{"formula": "AlPd2Y", "sg": "P63/mmc", "case": "at 12 GPa", "xc": "HSE12", "density of states N(E) averaged over approximately EF ± 0.2 eV [states/eV per atom]": 0.413}